{"compound": "Sc2Bi2Sb2Te9", "system": "neutral Te vacancy (site 3 of 9) in a sheet, 30-atom cell, from the pure elements", "method": "MS1", "remark": "doubtful: it includes the strain energy of another functional's geometry", "formation energy E_f [eV]": 1.97}
{"compound": "La₃Ni₂N₃P₂", "space_group": "I4/mmm, tetragonal", "system": "neutral nitrogen interstitial, 50-atom supercell, referenced to the pure elements", "method": "r2SCAN", "formation energy E_f [eV]": 0.35}
{"compound": "Cd₂Zn₅S₇", "space_group": "R3m, rhombohedral", "system": "neutral hydrogen in an interstitial position, 42-atom supercell, referenced to the pure elements", "method": "optPBE-vdW", "remark": "doubtful: it includes the strain energy of another functional's geometry", "formation energy E_f [eV]": 2.30}
{"compound": "ordered CdS₀.₆Se₀.₄", "space_group": "Immm, orthorhombic", "system": "neutral sulfur vacancy defect (site 2 of 2), 30-atom supercell, referenced to the pure elements", "method": "PBEsol", "formation energy E_f [eV]": 1.92}
{"compound": "Zn3In2Ge3N8", "space_group": "Pm", "system": "neutral N vacancy (site 6 of 8), 32-atom cell, from the pure elements", "method": "MACE-MPA-0 (machine-learned potential)", "formation energy E_f [eV]": 1.17}
{"compound": "Mg₃Hf₂TaN₆", "space_group": "C2/m, monoclinic", "system": "neutral hafnium vacancy defect, 36-atom supercell, referenced to the pure elements", "method": "HSE06", "remark": "doubtful: it includes the strain energy of another functional's geometry", "formation energy E_f [eV]": 5.79}
{"compound": "SrRuIrGa₂", "space_group": "I-4m2, tetragonal", "system": "neutral gallium-on-ruthenium antisite defect, 25-atom supercell, referenced to the pure elements", "method": "PBEsol", "formation energy E_f [eV]": -0.69}
{"compound": "Sc₄GeAsTe₂", "space_group": "P2/m, monoclinic", "system": "neutral scandium vacancy defect (next to 2 As, 1 Ge and 3 Te), 32-atom supercell, referenced to the pure elements", "method": "PBEsol", "formation energy E_f [eV]": 2.97}
{"compound": "Sn₃PtS₄Se₄", "space_group": "Pm, monoclinic", "system": "neutral oxygen in an interstitial position, 24-atom supercell, referenced to the pure elements", "method": "r²SCAN+D3(BJ)", "formation energy E_f [eV]": -1.05}
{"compound": "KVCl6", "space_group": "F-43m", "system": "neutral K vacancy, 32-atom cell, from the pure elements", "method": "r²SCAN-L", "remark": "doubtful: it includes the strain energy of another functional's geometry", "formation energy E_f [eV]": 5.15}
{"compound": "Mn₂V₂O₇", "space_group": "P-1, triclinic", "system": "neutral vanadium vacancy defect, 66-atom supercell, referenced to the pure elements", "method": "HSE06", "remark": "doubtful: it includes the strain energy of another functional's geometry", "formation energy E_f [eV]": 9.80}
{"compound": "Mg₈Rh₂Au", "space_group": "P-1, triclinic", "system": "neutral hydrogen in an interstitial position, 33-atom supercell, referenced to the pure elements", "method": "HSE06", "remark": "doubtful: it includes the strain energy of another functional's geometry", "formation energy E_f [eV]": -0.24}
{"compound": "In₅AlAs₆", "space_group": "R3, rhombohedral", "system": "neutral copper in an interstitial position, 24-atom supercell, referenced to the pure elements", "method": "PBEsol", "remark": "doubtful", "formation energy E_f [eV]": 1.47}
{"compound": "TiPt3Se8", "space_group": "P-3m1", "system": "neutral Ti-on-Pt antisite (site 1 of 2), 36-atom cell, from the pure elements", "method": "PET-MAD-S 1.6 (machine-learned potential)", "remark": "doubtful: it includes the strain energy of another functional's geometry", "formation energy E_f [eV]": -1.65}
{"compound": "ZrNbN₂", "space_group": "P6₃mc, hexagonal", "system": "neutral hydrogen in an interstitial position, 32-atom supercell, referenced to the pure elements", "method": "PET-MAD-S 1.6 (machine-learned potential)", "formation energy E_f [eV]": 1.23}
{"compound": "Sr₂PtH₄", "space_group": "I4/mmm, tetragonal", "system": "neutral platinum interstitial, 35-atom supercell, referenced to the pure elements", "method": "PBEsol", "formation energy E_f [eV]": -0.44}